| crystal | space group | functional | remark | energy of mixing from BaAgCuO2 and BaNaCuO2 in the C2/c structure [meV/atom] |
|---|---|---|---|---|
| Ba2NaAgCu2O4 | P-1 | r2SCAN0 | doubtful: it includes the strain energy of another functional's geometry | -8.364 |